Task: estimate the DFT-r2SCAN result for an In atom (bonded to 7 O; to 6 O without the defect; 3.18 Å from the defect) at interstitial H (charge +1; as a hydroxyl; nearest metals In at 2.7 Å, In at 2.7 Å, In at 2.9 Å, Ga at 2.9 Å and In at 3.0 Å) in amorphous In-Ga oxide (In:Ga = 1:1) (remark: such values missed their lab check, which had only other elements; a learned potential made the glass).
Answer: quadrupole coupling C_Q of ¹¹⁵In -188 MHz and field-gradient asymmetry η 0.19

Task: estimate the DFT-r2SCAN result for an In atom (bonded to 5 O; 3.59 Å from the defect) at interstitial H (charge -1; as H on metal; nearest metals Zn at 1.7 Å, In at 1.9 Å, Zn at 2.6 Å, Zn at 3.4 Å and Ga at 3.4 Å) in amorphous InGaZnO4 (remark: such values missed their lab check, which had only other elements; a learned potential made the glass; usually not the lowest form at this charge).
Answer: quadrupole coupling C_Q of ¹¹⁵In 117 MHz and field-gradient asymmetry η 0.55

Task: estimate the DFT-r2SCAN result for an In atom (bonded to 4 O; to 5 O without the defect; 2.40 Å from the defect) at an O vacancy holding two H (charge 0; as two H on metals; the missing O was bonded to 2 In and 2 Zn; nearest metals Zn at 1.9 Å, Zn at 2.3 Å, In at 2.4 Å, In at 2.6 Å and Zn at 2.7 Å) in a-InZnO (In:Zn = 1:3) (remark: such values missed their lab check, which had only other elements; a learned potential made the glass; includes a lasting rearrangement of the glass).
Answer: quadrupole coupling C_Q of ¹¹⁵In -157 MHz and field-gradient asymmetry η 0.37

Task: estimate the DFT-r2SCAN result for an In atom (bonded to 5 O; 2.67 Å from the defect) at an O vacancy holding two H (charge +2; as one H on metal and a hydroxyl; the missing O was bonded to 1 Ga and 3 Zn; nearest metals Ga at 1.8 Å, Zn at 2.1 Å, Zn at 2.3 Å, Zn at 2.8 Å and Zn at 3.3 Å) in amorphous InGaZnO_x (In/Ga/Zn molar ratio 1/3/6) (remark: such values missed their lab check, which had only other elements; a learned potential made the glass; the structure isn't a minimum in HSE06).
Answer: quadrupole coupling C_Q of ¹¹⁵In 184 MHz and field-gradient asymmetry η 0.09

Q: What does DFT-r2SCAN give for an In atom (bonded to 6 O; 2.59 Å from the defect) at interstitial H (charge -1; as a hydroxyl; nearest metals Ga at 2.5 Å, Ga at 2.5 Å, In at 2.5 Å, In at 2.6 Å and In at 2.7 Å) in amorphous In-Ga oxide (In:Ga = 3:1) (remark: such values missed their lab check, which had only other elements; a learned potential made the glass; metals trap two of the electrons, and in HSE06 such forms are almost never as stable as charge +1)?
A: The quadrupole coupling C_Q of ¹¹⁵In is -198 MHz and the field-gradient asymmetry η is 0.88.

Task: estimate the LAK on r2SCAN geometries result for an In atom (bonded to 5 O; 3.79 Å from the defect) at an O vacancy (charge 0; the missing O was bonded to 4 In; nearest metals In at 2.2 Å, In at 2.2 Å, In at 2.4 Å, In at 2.4 Å and In at 3.1 Å) in amorphous In-Ga-Zn oxide (In:Ga:Zn = 4:2:3) (remark: such values missed their lab check, which had only other elements; a learned potential made the glass).
Answer: quadrupole coupling C_Q of ¹¹⁵In -189 MHz

Q: What does DFT-r2SCAN give for an In atom (bonded to 5 O; 3.29 Å from the defect) at interstitial H (charge -1; as a hydroxyl; nearest metals Zn at 2.3 Å, Zn at 2.3 Å, Ga at 2.5 Å, Ga at 2.8 Å and In at 3.0 Å) in amorphous InGaZnO_x (In/Ga/Zn molar ratio 1/1/2) (remark: such values missed their lab check, which had only other elements; a learned potential made the glass; metals trap two of the electrons, and in HSE06 such forms are almost never as stable as charge +1)?
A: The quadrupole coupling C_Q of ¹¹⁵In is -158 MHz and the field-gradient asymmetry η is 0.31.

Q: What does LAK on r2SCAN geometries give for an In atom (bonded to 5 O at 2.07 to 2.15 Å) in amorphous InGaZnO_x (In/Ga/Zn molar ratio 3/1/1) (defect-free, quenched sample 4) (remark: such values missed their lab check, which had only other elements; a learned potential made the glass)?
A: The quadrupole coupling C_Q of ¹¹⁵In is 190 MHz.

Q: What does LAK on r2SCAN geometries give for an In atom (bonded to 6 O at 2.11 to 2.40 Å) (the lower in coupling of 2 such) in amorphous InGaZnO_x (In/Ga/Zn molar ratio 5/1/3) (defect-free, quenched sample 1) (remark: such values missed their lab check, which had only other elements; a learned potential made the glass; the sign means little, as η is near 1)?
A: The quadrupole coupling C_Q of ¹¹⁵In is -45 MHz.

Task: estimate the LAK on r2SCAN geometries result for an In atom (bonded to 6 O; 2.47 Å from the defect) at interstitial H (charge -1; as H on metal; nearest metals Ga at 1.6 Å, In at 2.5 Å, Ga at 3.0 Å, Ga at 3.2 Å and Ga at 3.5 Å) in a-InGaO (In:Ga = 1:5) (remark: such values missed their lab check, which had only other elements; a learned potential made the glass; usually not the lowest form at this charge).
Answer: quadrupole coupling C_Q of ¹¹⁵In 112 MHz

Q: What does LAK on r2SCAN geometries give for an In atom (bonded to 6 O; 3.56 Å from the defect) at interstitial H (charge -1; as a hydroxyl; nearest metals Ga at 2.3 Å, In at 2.4 Å, In at 2.6 Å, Zn at 2.7 Å and In at 2.9 Å) in amorphous InGaZnO_x (In/Ga/Zn molar ratio 2/1/2) (remark: such values missed their lab check, which had only other elements; a learned potential made the glass; metals trap two of the electrons, and in HSE06 such forms are almost never as stable as charge +1)?
A: The quadrupole coupling C_Q of ¹¹⁵In is 136 MHz.

Task: estimate the HSE06 on r2SCAN geometries result for an In atom (neighbours O at 2.05, 2.14, 2.15, 2.35 and 2.55 Å; H at 1.84 Å; nearest metal In at 3.18 Å; 1.84 Å from the defect) at interstitial H (charge -1; as H on metal; nearest metals In at 1.8 Å, In at 2.0 Å, In at 2.8 Å, In at 3.2 Å and In at 3.3 Å) in amorphous In2O3 (remark: such values missed their lab check, which had only other elements; a learned potential made the glass; usually not the lowest form at this charge; the sign means little, as η is near 1).
Answer: quadrupole coupling C_Q of ¹¹⁵In -278 MHz and field-gradient asymmetry η 1